Cu2AuAg6Sn3 in C2/m / LDA (remark: doubtful: it includes the strain energy of another functional's geometry) / ΔH_mix relative to AuAg2Sn (P4/mmm) and CuAg2Sn (P4/mmm): 6.446 meV/atom